Relaxed structures from a DFT study of an adatom of S on free-standing monolayer 1T-PtSe2

They can include metastable forms and reference structures, such as a clean host or a free molecule. Learned potentials proposed many of the starting structures, and made any amorphous part.

A slab (Pt25SSe50, charge +2), relaxed in r2SCAN+rVV10:
76
Lattice="18.4222 0 0 -9.2111 15.9541 0 0 0 19" pbc="T T F"
Se 3.724 4.206 7.545
Se 5.534 7.411 7.508
Se 9.206 7.436 7.53
Se 7.41 4.19 7.571
Se 11.062 4.214 7.578
Se 0.001 4.264 7.596
Se 14.745 4.262 7.602
Se -1.839 7.468 7.606
Se 1.843 7.454 7.569
Se 12.891 7.471 7.578
Se -0.003 10.656 7.637
Se 1.808 0.99 7.698
Se 5.525 1.003 7.652
Se 9.281 0.991 7.683
Se 12.979 0.963 7.746
Se -3.691 10.648 7.661
Se 7.378 10.65 7.658
Se 3.677 10.682 7.66
Se 11.05 10.676 7.712
Se -1.846 13.817 7.669
Se 1.912 13.818 7.745
Se 16.603 1.092 7.762
Se -5.595 13.795 7.754
Se 5.695 13.809 8.021
Se 9.101 13.803 8.037
Pt 1.859 3.207 8.91
Pt 5.552 3.165 8.921
Pt 9.243 3.164 8.948
Pt 12.898 3.198 8.935
Pt -3.697 6.406 8.915
Pt 0.01 6.4 8.921
Pt 3.693 6.355 8.863
Pt 7.369 6.355 8.854
Pt 11.032 6.38 8.866
Pt 5.499 9.512 8.911
Pt 1.834 9.57 8.941
Pt -1.838 3.266 8.985
Pt 9.209 9.523 8.954
Pt -1.838 9.579 8.964
Pt 12.898 9.564 8.981
Pt -3.688 12.759 9.012
Pt 0.006 12.769 8.993
Pt -5.54 15.946 9.025
Pt -1.826 15.938 8.996
Pt 3.717 12.748 9.109
Pt 1.896 15.924 9.081
Pt -0.001 0.094 9.179
Pt 14.808 0.073 9.2
Pt 11.052 12.734 9.171
Pt 7.38 12.523 9.358
Se 1.865 5.337 10.222
Se 5.531 5.31 10.199
Se 9.199 5.325 10.213
Se 12.863 5.343 10.22
Se 3.668 8.446 10.225
Se 7.342 8.44 10.225
Se 7.386 2.135 10.289
Se 3.693 2.168 10.274
Se 11.079 2.153 10.321
Se 0.048 2.308 10.347
Se -1.85 5.398 10.271
Se -3.68 8.499 10.281
Se 0.006 8.508 10.271
Se 11.05 8.456 10.269
Se -1.833 11.699 10.309
Se 1.818 11.669 10.331
Se -3.676 14.899 10.336
Se 14.717 2.283 10.364
Se 5.426 11.453 10.438
Se -5.474 11.655 10.379
Se 0.004 14.887 10.355
Se 9.33 11.481 10.522
Se -7.35 14.923 10.456
Se 3.735 14.889 10.477
S 7.404 15.733 10.708
Se 7.444 13.738 11.492

A slab (Pt25SSe50, charge +2), relaxed in r2SCAN+rVV10:
76
Lattice="18.4222 0 0 -9.2111 15.9541 0 0 0 19" pbc="T T F"
Se 12.882 1.081 7.534
Se 9.188 1.112 7.565
Se 14.729 4.248 7.552
Se 11.022 4.31 7.588
Se -1.829 7.429 7.589
Se 12.859 7.471 7.591
Se -3.685 10.643 7.625
Se 0.02 10.625 7.618
Se 3.7 10.619 7.647
Se -1.844 13.815 7.621
Se 1.85 13.822 7.581
Se 5.451 1.061 7.715
Se 16.63 1.055 7.713
Se 0.035 4.23 7.733
Se 7.319 4.273 7.664
Se 1.849 7.43 7.672
Se 5.515 7.439 7.681
Se 9.182 7.532 7.693
Se 5.567 13.8 7.682
Se 3.624 4.206 7.768
Se 7.39 10.697 7.764
Se 11.003 10.751 7.761
Se -5.511 13.836 7.834
Se 1.782 0.969 8.091
Se 9.291 13.976 8.087
Pt 7.388 0 8.932
Pt 11.036 0.016 8.879
Pt 14.678 0.002 8.94
Pt 9.2 3.216 8.939
Pt 12.873 3.198 8.88
Pt 14.716 6.366 8.879
Pt -1.834 9.55 8.926
Pt 0.021 12.759 8.935
Pt 5.51 3.177 9.039
Pt 16.537 3.22 8.981
Pt -0.012 6.391 8.992
Pt 3.675 6.376 9.025
Pt 7.36 6.392 9.007
Pt 11.042 6.414 8.962
Pt 1.848 9.57 8.976
Pt 5.526 9.564 9.006
Pt 12.891 9.566 8.952
Pt -3.623 12.724 9.022
Pt 3.676 12.754 8.951
Pt 9.201 9.622 9.095
Pt 7.363 12.79 9.134
Pt 1.817 3.208 9.194
Pt -5.436 15.916 9.237
Pt -7.283 12.763 9.259
Pt 18.231 0.126 9.42
Se 11.046 2.128 10.221
Se 12.889 5.302 10.231
Se -3.688 8.468 10.232
Se 0.028 14.895 10.239
Se 3.62 14.901 10.242
Se 7.402 2.108 10.292
Se 14.665 2.137 10.251
Se -1.901 5.349 10.282
Se 5.532 5.315 10.348
Se 9.221 5.319 10.302
Se -0.015 8.518 10.29
Se 3.679 8.511 10.324
Se 11.077 8.508 10.334
Se -1.774 11.648 10.289
Se 1.841 11.702 10.282
Se 5.474 11.681 10.346
Se 1.819 5.392 10.393
Se 7.356 8.498 10.367
Se -5.4 11.584 10.406
Se -3.493 14.835 10.391
Se 3.724 2.146 10.489
Se -0.138 2.35 10.548
Se 9.209 11.711 10.505
Se 7.103 14.912 10.47
Se -6.64 14.5 10.923
S -8.409 15.563 11.466

A slab (Pt25SSe50, charge +2), relaxed in r2SCAN+rVV10:
76
Lattice="18.4222 0 0 -9.2111 15.9541 0 0 0 19" pbc="T T F"
Se 9.214 1.04 7.343
Se 7.335 4.261 7.3
Se 11.026 4.273 7.282
Se 9.19 7.475 7.303
Se 12.918 7.457 7.346
Se 5.521 1.046 7.358
Se 12.894 1.044 7.382
Se 1.841 1.073 7.418
Se 16.518 1.106 7.41
Se 3.645 4.231 7.424
Se 14.759 4.267 7.385
Se -1.812 7.428 7.434
Se 1.817 7.428 7.43
Se 5.49 7.467 7.364
Se -3.659 10.63 7.39
Se 0.018 10.626 7.427
Se 3.687 10.665 7.431
Se 7.369 10.688 7.43
Se 11.065 10.653 7.364
Se -5.523 13.825 7.386
Se -1.823 13.808 7.389
Se 1.874 13.809 7.432
Se 9.201 13.83 7.427
Se 0.004 4.197 7.524
Se 5.579 13.85 7.524
Pt 9.192 3.198 8.627
Pt 12.842 3.223 8.639
Pt 7.36 6.388 8.636
Pt 11.038 6.396 8.629
Pt -0.006 0.012 8.692
Pt 11.042 0.006 8.712
Pt 5.534 3.19 8.672
Pt 3.69 6.361 8.711
Pt 14.728 6.39 8.715
Pt -5.519 9.575 8.692
Pt -1.832 9.567 8.74
Pt 5.546 9.576 8.713
Pt 9.216 9.569 8.677
Pt -7.358 12.759 8.717
Pt -3.673 12.758 8.71
Pt 0.01 12.758 8.738
Pt -5.514 15.95 8.713
Pt -1.838 15.948 8.689
Pt 14.696 0.07 8.804
Pt 1.908 3.181 8.804
Pt 16.502 3.193 8.812
Pt 0 6.365 8.793
Pt 1.852 9.566 8.751
Pt 7.41 12.715 8.819
Pt 3.699 12.771 8.793
Se 9.197 5.327 9.943
Se 7.373 2.143 9.979
Se 11.015 2.169 9.976
Se 5.562 5.311 10.013
Se 12.84 5.331 9.977
Se -3.701 8.51 10.04
Se 3.721 8.486 10.037
Se 7.392 8.481 10.015
Se 11.043 8.499 9.983
Se -5.519 11.693 10.03
Se -7.372 14.898 10.039
Se -3.673 14.89 10.028
Se -0.008 14.906 10.037
Se 3.747 2.107 10.071
Se 14.6 2.206 10.064
Se -1.886 5.339 10.111
Se 1.868 5.304 10.113
Se 0.009 8.509 10.082
Se -1.844 11.702 10.052
Se 1.847 11.692 10.081
Se 5.549 11.681 10.116
Se 9.264 11.657 10.078
Se 3.647 14.92 10.106
Se -0.195 2.047 10.201
Se 7.349 15.096 10.169
S 17.267 0.653 11.718

A slab (Pt25SSe50, charge +2, net moment 2 μB), relaxed in r2SCAN+rVV10:
76
Lattice="18.4222 0 0 -9.2111 15.9541 0 0 0 19" pbc="T T F"
Se 9.214 1.054 7.148
Se 7.362 4.25 7.131
Se 11.059 4.25 7.136
Se 5.516 7.444 7.133
Se 9.209 7.446 7.123
Se 12.901 7.442 7.135
Se -3.675 10.639 7.148
Se 7.365 10.646 7.134
Se 11.053 10.643 7.131
Se 1.849 1.06 7.195
Se 5.526 1.051 7.161
Se 12.904 1.057 7.17
Se 16.587 1.064 7.201
Se 0.004 4.251 7.2
Se 3.682 4.25 7.16
Se 14.736 4.256 7.167
Se -1.833 7.443 7.169
Se 1.827 7.444 7.166
Se 0 10.638 7.162
Se 3.674 10.643 7.151
Se -5.517 13.833 7.161
Se -1.836 13.823 7.16
Se 1.842 13.826 7.163
Se 5.522 13.842 7.167
Se 9.214 13.83 7.162
Pt 14.736 0.001 8.519
Pt 1.877 3.201 8.537
Pt 5.53 3.188 8.475
Pt 9.211 3.191 8.462
Pt 12.891 3.193 8.485
Pt 16.551 3.21 8.542
Pt -3.688 6.387 8.485
Pt -0.001 6.386 8.517
Pt 3.684 6.38 8.478
Pt 7.366 6.381 8.457
Pt 11.052 6.382 8.459
Pt -5.527 9.573 8.462
Pt -1.841 9.575 8.488
Pt 1.842 9.575 8.488
Pt 5.526 9.573 8.464
Pt 9.21 9.574 8.457
Pt -7.364 12.761 8.476
Pt -3.676 12.759 8.485
Pt 0.004 12.762 8.492
Pt 3.684 12.763 8.489
Pt 7.371 12.765 8.48
Pt -5.514 15.947 8.51
Pt -1.834 15.949 8.485
Pt 9.221 15.919 8.538
Pt 1.842 15.952 8.489
Se -0.011 2.132 9.809
Se 3.711 2.124 9.846
Se 7.375 2.133 9.798
Se 11.047 2.135 9.803
Se 14.715 2.135 9.85
Se -1.86 5.336 9.849
Se 1.858 5.33 9.846
Se 5.535 5.318 9.802
Se 9.21 5.322 9.786
Se 12.885 5.325 9.808
Se -3.694 8.512 9.803
Se 0.002 8.518 9.827
Se 3.696 8.504 9.8
Se 7.374 8.505 9.786
Se 11.05 8.508 9.786
Se -5.528 11.691 9.798
Se -1.839 11.697 9.819
Se 1.849 11.697 9.82
Se 5.537 11.692 9.801
Se 9.216 11.691 9.803
Se -7.352 14.868 9.846
Se -3.668 14.882 9.824
Se 0.005 14.891 9.819
Se 3.679 14.886 9.828
Se 7.368 14.871 9.847
S 0 2.129 11.877

A slab (Pt25SSe50, charge +2), relaxed in r2SCAN+rVV10:
76
Lattice="18.4222 0 0 -9.2111 15.9541 0 0 0 19" pbc="T T F"
Se 7.378 10.613 7.535
Se -1.835 7.438 7.626
Se 1.832 7.445 7.623
Se 5.558 7.397 7.564
Se 9.245 7.389 7.586
Se 12.9 7.397 7.589
Se 3.685 10.64 7.582
Se 11.044 10.629 7.552
Se -3.689 10.651 7.59
Se 0.002 10.654 7.62
Se 1.836 13.843 7.647
Se 9.201 1.052 7.679
Se 3.644 4.186 7.713
Se 7.362 4.198 7.661
Se 11.115 4.181 7.691
Se -1.85 13.835 7.672
Se -5.529 13.864 7.732
Se 5.526 13.87 7.683
Se 9.231 13.872 7.715
Se 5.456 1.03 7.765
Se 12.96 1.046 7.762
Se 14.813 4.15 7.761
Se 0.016 4.262 7.833
Se 1.731 1.057 8.091
Se 16.75 1.056 8.087
Pt 3.696 6.393 8.932
Pt 7.387 6.355 8.936
Pt 5.533 9.543 8.879
Pt 9.207 9.546 8.881
Pt -1.856 9.587 8.929
Pt 1.85 9.588 8.937
Pt 12.872 9.557 8.879
Pt 7.343 12.705 8.942
Pt 11.046 -0.001 9.005
Pt 5.507 3.179 9.035
Pt 9.217 3.173 9.005
Pt 11.077 6.352 8.959
Pt 14.73 6.376 8.95
Pt -0.003 6.451 9.025
Pt -3.681 12.743 8.993
Pt 11.059 12.707 8.982
Pt 0.002 12.765 8.977
Pt 3.673 12.755 8.95
Pt -1.852 15.944 9.023
Pt 12.934 3.153 9.093
Pt 5.548 15.931 9.133
Pt 1.854 3.286 9.236
Pt -5.524 15.919 9.192
Pt -1.799 3.263 9.26
Pt 9.226 15.725 9.42
Se -3.722 8.521 10.233
Se 3.704 8.525 10.24
Se 7.368 8.495 10.221
Se 11.037 8.506 10.23
Se 5.505 11.632 10.241
Se 7.369 2.129 10.345
Se 9.219 5.321 10.3
Se 12.907 5.333 10.332
Se 5.529 5.351 10.29
Se -0.01 8.59 10.292
Se -5.527 11.628 10.283
Se 9.185 11.628 10.253
Se -1.841 11.678 10.292
Se 1.846 11.693 10.284
Se 3.644 14.849 10.345
Se -0.001 14.881 10.324
Se 11.039 2.117 10.365
Se -1.88 5.483 10.407
Se 1.89 5.508 10.393
Se -3.632 14.829 10.391
Se 3.721 2.149 10.486
Se 14.747 2.115 10.503
Se 7.257 14.646 10.47
Se -7.244 14.657 10.548
Se 0.028 2.954 10.926
S 0.062 0.888 11.465

A slab (Pt25SSe50), relaxed in r2SCAN+rVV10:
76
Lattice="18.4222 0 0 -9.2111 15.9541 0 0 0 19" pbc="T T F"
Se 5.532 7.418 7.541
Se 9.209 7.418 7.541
Se 3.703 4.226 7.568
Se 7.371 4.199 7.575
Se 11.039 4.226 7.568
Se -0.001 4.276 7.614
Se 14.742 4.276 7.614
Se -1.84 7.486 7.615
Se 1.845 7.477 7.594
Se 12.896 7.477 7.594
Se 1.811 1.002 7.718
Se 5.505 1.01 7.677
Se 9.236 1.009 7.677
Se 12.93 1.002 7.718
Se 16.582 1.115 7.745
Se -3.689 10.669 7.669
Se 0.008 10.669 7.669
Se 3.693 10.693 7.702
Se 7.371 10.667 7.669
Se 11.049 10.693 7.702
Se -1.84 13.822 7.701
Se -5.589 13.821 7.766
Se 1.909 13.821 7.766
Se 5.659 13.832 8.01
Se 9.082 13.832 8.01
Pt 1.855 3.214 8.932
Pt 5.529 3.174 8.932
Pt 9.213 3.174 8.932
Pt 12.887 3.214 8.933
Pt 7.371 6.346 8.872
Pt -3.689 6.414 8.928
Pt 0.008 6.414 8.928
Pt 3.69 6.37 8.886
Pt 11.051 6.37 8.886
Pt 5.518 9.517 8.94
Pt 9.223 9.517 8.94
Pt -1.84 3.271 8.994
Pt -5.528 9.581 8.974
Pt -1.84 9.592 8.974
Pt 1.848 9.58 8.974
Pt -3.692 12.769 9.029
Pt 0.011 12.769 9.029
Pt -1.84 15.944 9.014
Pt 3.712 12.756 9.142
Pt 11.029 12.756 9.142
Pt -5.546 15.951 9.057
Pt 1.865 15.95 9.057
Pt -0.028 0.101 9.163
Pt 14.769 0.101 9.163
Pt 7.371 12.564 9.333
Se 1.86 5.343 10.231
Se 5.53 5.314 10.213
Se 9.211 5.314 10.213
Se 12.881 5.343 10.231
Se 7.371 8.434 10.224
Se 7.371 2.143 10.288
Se 3.683 2.171 10.297
Se 11.058 2.171 10.297
Se -1.84 5.401 10.276
Se -3.686 8.512 10.279
Se 0.005 8.512 10.279
Se 3.685 8.454 10.251
Se 11.056 8.454 10.251
Se -1.84 11.7 10.328
Se 0.04 2.301 10.351
Se 14.702 2.301 10.351
Se -5.502 11.669 10.364
Se 1.821 11.668 10.364
Se -3.683 14.898 10.36
Se 0.002 14.898 10.361
Se 5.438 11.478 10.459
Se 9.303 11.478 10.459
Se -7.386 14.924 10.456
Se 3.705 14.924 10.456
S 7.371 15.77 10.661
Se 7.371 13.783 11.459

A slab (Pt25SSe50), relaxed in r2SCAN+rVV10:
76
Lattice="18.4222 0 0 -9.2111 15.9541 0 0 0 19" pbc="T T F"
Se 9.19 1.094 7.59
Se 12.876 1.082 7.564
Se 11.005 4.284 7.592
Se 14.713 4.265 7.564
Se -1.821 7.436 7.617
Se 12.861 7.451 7.59
Se -3.674 10.642 7.65
Se 0.026 10.623 7.64
Se -1.841 13.818 7.65
Se 1.863 13.816 7.617
Se 16.62 1.042 7.716
Se 5.457 1.074 7.742
Se 0.043 4.224 7.731
Se 7.309 4.267 7.693
Se 1.861 7.43 7.693
Se 5.517 7.453 7.721
Se 9.172 7.494 7.693
Se 3.709 10.63 7.692
Se 11.012 10.693 7.743
Se 5.576 13.807 7.731
Se 3.641 4.208 7.793
Se 7.39 10.699 7.793
Se -5.508 13.818 7.825
Se 1.781 0.95 8.07
Se 9.281 13.939 8.071
Pt 11.043 0.013 8.908
Pt 9.195 3.204 8.95
Pt 12.864 3.211 8.893
Pt 11.035 6.392 8.95
Pt 14.723 6.386 8.907
Pt 7.392 0.005 8.961
Pt 14.682 0.021 8.97
Pt 16.536 3.231 8.97
Pt -0.001 6.382 8.998
Pt 7.356 6.391 9.031
Pt -1.824 9.558 8.954
Pt 1.852 9.569 8.997
Pt 12.904 9.552 8.961
Pt -3.625 12.731 9.04
Pt 0.023 12.758 8.954
Pt 3.686 12.767 8.998
Pt 5.512 3.186 9.08
Pt 3.679 6.379 9.052
Pt 5.528 9.581 9.052
Pt 9.21 9.59 9.08
Pt 1.819 3.183 9.178
Pt -7.286 12.723 9.223
Pt 7.366 12.79 9.178
Pt -5.449 15.905 9.223
Pt 18.246 0.103 9.394
Se 11.048 2.136 10.233
Se 12.887 5.321 10.233
Se 7.405 2.113 10.319
Se 14.669 2.169 10.252
Se 9.222 5.314 10.305
Se -1.894 5.352 10.275
Se -3.675 8.482 10.256
Se -0.006 8.511 10.303
Se 11.086 8.487 10.319
Se -1.773 11.662 10.307
Se 1.839 11.706 10.303
Se 0.029 14.899 10.256
Se 3.63 14.921 10.276
Se 5.531 5.325 10.382
Se 1.821 5.368 10.392
Se 3.677 8.515 10.351
Se 7.367 8.505 10.382
Se -5.398 11.57 10.398
Se 5.475 11.696 10.391
Se -3.506 14.847 10.397
Se 3.71 2.127 10.496
Se -0.151 2.333 10.498
Se 9.226 11.68 10.496
Se 7.116 14.922 10.498
Se -6.637 14.47 10.863
S -8.419 15.501 11.436

A slab (Pt25SSe50), relaxed in r2SCAN+rVV10:
76
Lattice="18.4222 0 0 -9.2111 15.9541 0 0 0 19" pbc="T T F"
Se 1.851 1.059 7.195
Se 5.527 1.062 7.207
Se 9.21 1.061 7.206
Se 12.894 1.061 7.205
Se 16.571 1.058 7.194
Se 0.001 4.266 7.194
Se 3.715 4.273 7.186
Se 7.373 4.256 7.194
Se 11.047 4.257 7.192
Se 14.706 4.274 7.182
Se -1.84 7.449 7.205
Se 1.84 7.449 7.206
Se 9.21 7.447 7.188
Se 5.529 7.45 7.193
Se 12.892 7.451 7.192
Se -3.682 10.639 7.206
Se 0 10.639 7.209
Se 3.681 10.639 7.206
Se 7.367 10.633 7.193
Se 11.055 10.634 7.194
Se -5.524 13.829 7.207
Se -1.842 13.828 7.21
Se 1.841 13.827 7.209
Se 5.523 13.829 7.206
Se 9.211 13.792 7.186
Pt 3.685 0 8.536
Pt 7.369 0.001 8.533
Pt 11.053 0.001 8.532
Pt 14.736 0.001 8.534
Pt 1.868 3.207 8.517
Pt 5.535 3.195 8.522
Pt 9.211 3.192 8.524
Pt 12.887 3.195 8.519
Pt 16.554 3.207 8.514
Pt -0.001 6.384 8.534
Pt 3.691 6.389 8.521
Pt 7.371 6.384 8.517
Pt 11.05 6.384 8.516
Pt 14.73 6.389 8.519
Pt -5.527 9.574 8.524
Pt -1.842 9.574 8.532
Pt 1.841 9.574 8.532
Pt 5.526 9.574 8.524
Pt 9.211 9.571 8.517
Pt -3.684 12.764 8.533
Pt 0 12.764 8.535
Pt 3.683 12.765 8.532
Pt 7.367 12.756 8.521
Pt 11.054 12.756 8.522
Pt 9.211 15.925 8.517
Se -0.002 2.129 9.746
Se 14.731 2.14 9.847
Se -1.856 5.319 9.847
Se 1.854 5.32 9.85
Se 5.533 5.324 9.846
Se 9.211 5.321 9.843
Se 12.888 5.323 9.844
Se 7.37 8.509 9.843
Se 11.051 8.509 9.843
Se 9.21 11.692 9.846
Se 7.374 14.881 9.85
Se 3.69 2.139 9.851
Se 7.368 2.131 9.853
Se 11.054 2.131 9.851
Se -3.687 8.508 9.851
Se -0.001 8.51 9.859
Se 3.686 8.509 9.852
Se -5.529 11.7 9.853
Se -1.843 11.7 9.858
Se 1.843 11.7 9.858
Se 5.528 11.7 9.852
Se -7.375 14.881 9.851
Se -3.685 14.892 9.86
Se 0 14.893 9.858
Se 3.684 14.892 9.858
S -0.007 2.132 11.818

A slab (Pt25SSe50, charge +1, net moment 1 μB), relaxed in r2SCAN+rVV10:
76
Lattice="18.4222 0 0 -9.2111 15.9541 0 0 0 19" pbc="T T F"
Se 5.527 7.414 7.521
Se 9.204 7.429 7.536
Se 3.703 4.217 7.555
Se 7.383 4.196 7.569
Se 11.048 4.226 7.575
Se -0.006 4.269 7.609
Se 14.741 4.271 7.613
Se -1.846 7.48 7.611
Se 1.837 7.47 7.581
Se 12.89 7.478 7.589
Se 1.806 0.992 7.714
Se 5.512 1.006 7.666
Se 9.256 1.004 7.68
Se 12.952 0.985 7.737
Se -3.693 10.663 7.669
Se 0 10.667 7.658
Se 3.681 10.692 7.685
Se 7.369 10.656 7.66
Se 11.047 10.689 7.707
Se -1.842 13.822 7.691
Se 16.59 1.099 7.76
Se -5.593 13.809 7.765
Se 1.91 13.823 7.761
Se 5.673 13.819 8.02
Se 9.09 13.815 8.026
Pt 1.853 3.21 8.924
Pt 5.534 3.172 8.923
Pt 9.222 3.174 8.938
Pt 12.888 3.212 8.938
Pt -3.696 6.413 8.924
Pt 0.003 6.409 8.922
Pt 3.685 6.366 8.87
Pt 7.366 6.353 8.86
Pt 11.038 6.382 8.88
Pt 5.507 9.515 8.925
Pt 9.213 9.526 8.946
Pt -1.842 3.267 8.993
Pt -5.528 9.578 8.98
Pt -1.842 9.589 8.97
Pt 1.839 9.578 8.961
Pt -3.688 12.768 9.025
Pt 0.01 12.771 9.018
Pt -5.543 15.949 9.047
Pt -1.834 15.945 9.007
Pt 3.712 12.753 9.134
Pt 1.877 15.943 9.072
Pt -0.017 0.093 9.177
Pt 14.783 0.086 9.186
Pt 11.04 12.747 9.161
Pt 7.372 12.538 9.347
Se 1.859 5.342 10.223
Se 5.527 5.316 10.2
Se 9.2 5.325 10.213
Se 12.869 5.35 10.229
Se 7.357 8.44 10.224
Se 3.676 8.451 10.237
Se 7.374 2.146 10.286
Se 3.686 2.172 10.287
Se 11.062 2.17 10.309
Se -1.847 5.4 10.274
Se -3.684 8.51 10.282
Se 0.003 8.51 10.274
Se 11.052 8.464 10.265
Se -1.835 11.702 10.322
Se 0.042 2.302 10.352
Se 14.704 2.293 10.359
Se -5.486 11.666 10.376
Se 1.819 11.669 10.355
Se -3.678 14.902 10.353
Se 0.003 14.897 10.362
Se 5.431 11.46 10.454
Se 9.318 11.483 10.496
Se -7.368 14.924 10.464
Se 3.714 14.909 10.474
S 7.382 15.744 10.687
Se 7.41 13.752 11.479

A slab (Pt25SSe50, charge +1, net moment 1 μB), relaxed in r2SCAN+rVV10:
76
Lattice="18.4222 0 0 -9.2111 15.9541 0 0 0 19" pbc="T T F"
Se 12.875 1.081 7.547
Se 9.188 1.099 7.58
Se 11.008 4.296 7.587
Se 14.717 4.262 7.553
Se -1.825 7.435 7.605
Se 12.858 7.461 7.589
Se -3.68 10.644 7.642
Se 0.021 10.624 7.63
Se -1.843 13.818 7.641
Se 1.857 13.816 7.602
Se 16.618 1.05 7.713
Se 5.453 1.071 7.736
Se 0.04 4.228 7.728
Se 7.311 4.27 7.681
Se 1.856 7.43 7.68
Se 5.518 7.448 7.702
Se 9.175 7.512 7.693
Se 3.705 10.626 7.673
Se 5.571 13.802 7.713
Se 3.634 4.206 7.782
Se 7.391 10.701 7.782
Se 11.006 10.719 7.754
Se -5.514 13.829 7.835
Se 1.776 0.96 8.081
Se 9.279 13.957 8.081
Pt 11.042 0.011 8.895
Pt 9.197 3.208 8.944
Pt 12.867 3.205 8.881
Pt 14.721 6.378 8.896
Pt -1.829 9.555 8.944
Pt 0.021 12.757 8.947
Pt 7.392 0.003 8.953
Pt 14.678 0.013 8.958
Pt 16.536 3.229 8.971
Pt -0.004 6.387 8.993
Pt 3.679 6.377 9.037
Pt 7.359 6.392 9.021
Pt 11.037 6.4 8.953
Pt 1.85 9.568 8.985
Pt 5.529 9.575 9.032
Pt 12.9 9.557 8.959
Pt -3.626 12.73 9.035
Pt 3.681 12.758 8.981
Pt 5.512 3.183 9.068
Pt 9.208 9.603 9.089
Pt 1.818 3.195 9.186
Pt -7.288 12.741 9.242
Pt 7.361 12.79 9.167
Pt -5.447 15.912 9.234
Pt 18.232 0.117 9.41
Se 11.05 2.13 10.225
Se 14.668 2.157 10.249
Se 12.89 5.31 10.23
Se -3.678 8.474 10.249
Se 7.407 2.111 10.311
Se 9.223 5.314 10.304
Se -1.893 5.353 10.278
Se -0.007 8.514 10.296
Se 3.679 8.512 10.336
Se 11.084 8.492 10.326
Se -1.774 11.656 10.301
Se 1.839 11.7 10.294
Se 0.032 14.894 10.251
Se 3.626 14.909 10.264
Se 5.532 5.323 10.369
Se 1.824 5.38 10.391
Se 7.363 8.502 10.377
Se -5.401 11.574 10.401
Se 5.474 11.686 10.377
Se -3.501 14.845 10.396
Se 3.715 2.137 10.499
Se -0.149 2.344 10.519
Se 9.218 11.692 10.506
Se 7.106 14.92 10.493
Se -6.644 14.485 10.887
S -8.42 15.528 11.453

A slab (Pt25SSe50, charge +1, net moment 1 μB), relaxed in r2SCAN+rVV10:
76
Lattice="18.4222 0 0 -9.2111 15.9541 0 0 0 19" pbc="T T F"
Se 1.865 1.052 7.182
Se 5.534 1.053 7.175
Se 9.215 1.057 7.174
Se 12.903 1.061 7.186
Se 16.591 1.06 7.196
Se 0.01 4.253 7.192
Se 3.696 4.253 7.167
Se 7.369 4.255 7.155
Se 11.054 4.253 7.161
Se 14.727 4.263 7.178
Se -1.837 7.445 7.184
Se 1.831 7.441 7.178
Se 5.522 7.446 7.156
Se 9.211 7.447 7.151
Se 12.897 7.447 7.161
Se -3.677 10.638 7.174
Se 0.002 10.637 7.181
Se 3.679 10.641 7.171
Se 7.367 10.643 7.159
Se 11.054 10.636 7.157
Se -5.513 13.825 7.176
Se -1.834 13.823 7.183
Se 1.845 13.827 7.182
Se 5.528 13.841 7.181
Se 9.221 13.819 7.171
Pt 11.054 0.001 8.506
Pt 14.739 0.006 8.524
Pt 1.88 3.194 8.519
Pt 5.533 3.191 8.488
Pt 9.208 3.193 8.487
Pt 12.885 3.195 8.5
Pt 16.554 3.21 8.53
Pt -0.004 6.381 8.521
Pt 3.683 6.377 8.489
Pt 7.366 6.384 8.48
Pt 11.048 6.385 8.483
Pt 14.729 6.392 8.5
Pt -5.529 9.574 8.488
Pt -1.841 9.574 8.505
Pt 1.842 9.571 8.502
Pt 5.524 9.574 8.488
Pt 9.208 9.574 8.481
Pt -7.363 12.756 8.491
Pt -3.677 12.76 8.506
Pt 0.005 12.762 8.509
Pt 3.687 12.766 8.503
Pt 7.374 12.767 8.493
Pt -9.192 15.921 8.523
Pt -5.512 15.945 8.513
Pt -1.835 15.951 8.505
Se -0.024 2.138 9.778
Se 3.703 2.124 9.844
Se 7.368 2.134 9.817
Se 11.045 2.135 9.822
Se 14.718 2.143 9.845
Se -1.864 5.331 9.845
Se 1.852 5.32 9.84
Se 5.53 5.319 9.816
Se 9.205 5.324 9.808
Se 12.88 5.328 9.822
Se -3.694 8.513 9.823
Se -0.001 8.511 9.835
Se 3.689 8.501 9.814
Se 7.368 8.509 9.807
Se 11.045 8.511 9.809
Se -5.53 11.696 9.82
Se -1.84 11.698 9.834
Se 1.849 11.697 9.83
Se 5.536 11.699 9.816
Se 9.213 11.695 9.818
Se -7.355 14.875 9.845
Se -3.674 14.885 9.838
Se 0.004 14.892 9.834
Se 3.683 14.892 9.836
Se 7.374 14.881 9.843
S 0.009 2.136 11.849
